Computed values

Task: estimate the RPBE//rev-vdW-DF2 result for the reaction Al(Me-amd)(CH3)* → Al(Me-amd)* + CH3* on Ru(0001) (Me-amd: N,N'-dimethylacetamidinate) (remark: no saddle, as the path falls straight to the products; the top lies below the separated reactants or products).
Answer: energy of the proposed path's top above the adsorbed reactant -0.29 eV

Q: What does HSE06 ΔSCF give for a Si atom (bonded to 3 O at 1.63 to 1.65 Å and 1 Si at 2.41 Å; 1.3 Å from the defect's centre; 2.7 Å into the amorphous SiO2 from the Si/SiO2 interface at the channel's upper face) at an O vacancy (charge 0; 2.7 Å into the amorphous SiO2 from the SiO2/HfO2 interface nearest the channel's upper face) in a stack of HfO₂ on Si(001) with an interfacial SiO₂ layer (remark: atoms' shifts narrowly missed their lab check; one small model of the interface; the frozen core made Si's shifts 12% too large in test molecules)?
A: The core-level Si 2p binding-energy shift (relative to the same atom without the defect) is -0.58 eV.

Task: estimate the B2GP-PLYP-D3(BJ)//ωB97X-D3(BJ) result for gaseous RuOF4 (name: tetrafluorooxoruthenium) (remark: not checked against measurements).
Answer: vertical electron affinity 3.03 eV

Q: What does rev-vdW-DF2 on r²SCAN+rVV10 geometries give for the reaction B-O + NH3 → B-NH2 + H-O of one molecule with one B-O bond in borophosphosilicate glass with three B and two P to 14 Si (modelled as Si28B6P4O75) (at one 1.35 Å bond picked as typical, with the attacked B bonded to 3 O, and the leaving O to 1 B and 1 Si at an angle of 149° to the bond) (remark: not checked against measurements; the glass is a bond-switching model; other bonds change too)?
A: The energy of the molecule beside the bond before it reacts (relative to the free gas and the empty glass) is -0.74 eV.

Task: estimate the r²SCAN+rVV10 result for the etch step (*Ge)2(*GeH)Ge(OH) + HCl(g) → (*Ge)2(*GeH)GeCl + H2O(g) (HCl replacing OH) on Ge(100)-(2×1), with one OH and one H on each dimer, and every OH on the same side of the row (at the Ge that starts bonded to O at 1.80, Ge at 2.44, Ge at 2.45 and Ge at 2.52 Å, whose 1.80 Å bond breaks, 1.28 nm² cell) (remark: the saddle covers only a later part of the step).
Answer: Ge-Cl distance at the transition state (a bond that the reaction forms) 2.41 Å, O-H distance at the transition state (a bond that the reaction forms) 0.97 Å, Cl-H distance at the transition state (a bond that the reaction breaks) 2.35 Å and Ge-O distance at the transition state (a bond that the reaction breaks) 2.32 Å

Q: What does LAK ΔSCF on r²SCAN geometries give for a Zn atom (neighbours O at 1.79, 1.84 and 2.07 Å; nearest metal In at 2.94 Å; 2.11 Å from the defect) at an O vacancy (charge +2; the missing O was bonded to 1 In, 1 Ga and 1 Zn; nearest metals Zn at 2.1 Å, In at 2.5 Å, Ga at 3.0 Å, Ga at 3.1 Å and Ga at 3.5 Å) in amorphous InGaZnO4 (cooled at 270 K/ps) (remark: not checked against measurements; a learned potential made the glass; without the cell's charged background, about 0.2 eV higher per unit of positive charge)?
A: The core-level Zn 2p binding-energy shift (relative to its element's mean in the defect-free film) is 0.90 eV.

Task: estimate the HISS result for antimony at the nitrogen position in beta-Si₃N₄ [P6₃/m] (on the N site with 3 Si neighbours at a mean 1.74 Å, net spin 1 μB at charge -3 and 0 μB at charge -4) (remark: it has rearranged away from the named sites; one charge is never the lowest (negative U); an unsure charge correction; this method missed its lab check).
Answer: transition level above valence band (-3/-4) 5.73 eV and transition level below conduction band (-3/-4) 0.90 eV

Q: What does HSE06 on r²SCAN+rVV10 geometries give for polar orthorhombic (Pca21) ZrO2 with Mg on 3.12% of the cation sites and compensating vacancies on 1.56% of the O sites ((001) film at +1% biaxial strain, one quasi-random Zr31MgO63 cell, uniform polarization reversal through the tetragonal structure)?
A: The calculated band gap (at the transition state) is 5.5 eV.